We ran DFT (PBEsol) on Li2Mg2TlGaO6 (C2, #5) and found that its lowest zone-centre optic mode frequency (negative when imaginary) is 124.8 cm-1, its average high-frequency dielectric constant is 4.462 and its orientationally averaged refractive index in the long-wavelength limit is 2.112. We ran HSE12s on wolframite-type ScTaO4 (P2/c) (+0.75% biaxial strain in the (010) plane) (remark: without LO-TO splitting) and found that its top zone-centre optical mode is 851 cm-1. We ran HISS on VMn2 (I4/mmm, #139) (remark: without LO-TO splitting) and found that its top zone-centre optical mode is 405 cm-1. We ran PET-OMat-S+D3(BJ) (machine-learned potential) on Li6Br2I3Cl (P1, #1) and found that its compression modulus is 21 GPa. When TiZrSnS2Se4 (Cm) is calculated with r2SCAN+D3(BJ) (remark: doubtful: the cell and its end members may not have kept one structure), the TiSn2S2Se4–TiZr2S2Se4 mixing energy (C2/m endmembers as reference) is 11.38 meV atom⁻¹. We ran OFR2 on WNi2 (Immm, #71) (under biaxial strain of +1% in the (001) plane) and found that its calculated electronic band gap is 0.0 eV. When Ba2ScVO6 (Fm-3m) is calculated with PET-OMAD-S (machine-learned potential), the modulus of rigidity (Hill average) is 97.44 GPa, the Young's modulus (Voigt–Reuss–Hill average) is 242.2 GPa, the single-crystal elastic constant C11 is 278.7 GPa, the single-crystal elastic constant C12 is 96.11 GPa, the single-crystal elastic constant C44 is 101.8 GPa and the ν (Hill average) is 0.243. We ran PET-MAD-S 1.6+D3(BJ) (machine-learned potential) on K2MgH3F (Immm, #71) and found that its lowest zone-centre optic mode frequency (negative when imaginary) is 122.3 cm-1. We ran DFT (r2SCAN) on BaTa2As2O11 (R-3m) (-2.4% biaxial strain in the (11-20) plane) and found that its lowest zone-centre optic mode frequency (negative when imaginary) is -102.1 cm-1, its average high-frequency dielectric constant is 3.649 and its orientationally averaged refractive index in the long-wavelength limit is 1.910. We ran PET-MAD-S 1.6 (machine-learned potential) on WCu2Ag (P4/mmm, #123) and found that its volume per atom is 14 Å³ per atom. We ran r2SCAN+D3(BJ)-ATM on wurtzite-stannite Cu2CdSiS4 and found that its calculated electronic band gap is 1.4 eV. Measurements on Cu2CdSiS4 (Pmn21) find a band gap of 2.45 eV (wurtz-stannite, 300 K, indirect). When ordered Cd0.5Zn0.5SiSb2 (I-4, #82) is calculated with r2SCAN+SOC, the formation energy from the elements is 0.0 eV/atom. When BaMg2As2O8 (R-3) is calculated with DFT-LDA, the calculated electronic band gap is 3.7 eV. We ran DFT (PBEsol) on Ru2CuAl3 (Cmmm) and found that its formation energy from the elements is -0.6 eV/atom. We ran DFT (r2SCAN) on NaSnGaF6 (P312, #149) and found that its cell parameter a is 5.488 Å, its c-axis length is 4.946 Å, its crystallographic density D_x is 4.188 g/cm3 and its mean distance to the closest neighbouring atom is 1.998 Å. When In4AlP5 (R3m) is calculated with PET-OMAD-S (machine-learned potential), the lowest zone-centre optic mode frequency (negative when imaginary) is 39.65 cm-1. We ran DFT (r2SCAN) on Ag3In (I4/mmm) and found that its resistivity–mean free path product in the basal plane is 9.132 10⁻¹⁶ Ω m² and its ρλ along the c-axis is 8.818 10⁻¹⁶ Ω m². When MoCo (P4/mmm, #123) (+2% (001) biaxial strain, out-of-plane dimension fixed) is calculated with PET-OMat-S (machine-learned potential), the lowest zone-centre optic mode frequency (negative when imaginary) is 161.9 cm-1. When CaZrP2O8 (P-3m1) is calculated with hybrid DFT (HSE06), the lowest zone-centre optic mode frequency (negative when imaginary) is -108.5 cm-1. When Ti4Pt4In2BiSb (I-4, #82) (+3% strain applied along the [110] axis) is calculated with DFT (r2SCAN), the calculated lowest direct bandgap is 0.815 eV. We ran LDA (VWN) on ScTiRe4 (F-43m, #216) and found that its average DOS within approximately ±0.2 eV of the Fermi level is 1.020 states/eV per atom. We ran DFT (PBEsol) on Sr2HfS4 (I4/mmm, #139) and found that its crystallographic density D_x is 4.556 g/cm3, its mean distance to the closest neighbouring atom is 2.573 Å, its cell parameter a is 4.851 Å, its c-axis length is 14.93 Å and its avg. NN distance at the Sr site (9 neighbors) is 3.278 Å. We ran r2SCAN+SOC on LuScZnIn (I4/mmm, #139) (under biaxial strain of -3% in the (110) plane) and found that its average DOS within approximately ±0.2 eV of the Fermi level is 0.630 states/eV per atom, its total energy per atom referenced to zero strain is 10.40 meV atom⁻¹ and its direction-averaged in-plane stress σ_ip (positive for tension) is -2.465 GPa. We ran DFT (PBEsol) on LaCO3F (P-62m, #189) (under +3.6% shear between [0001] and [11-20]) and found that its total (electronic + ionic) dielectric constant is 14.